Simulation summary

Q: What does r²SCAN+D3(BJ) give for Si2CGe (space group R3m) (remark: doubtful: it includes the strain energy of another functional's geometry)?
A: The formation enthalpy is 0.31 eV/atom.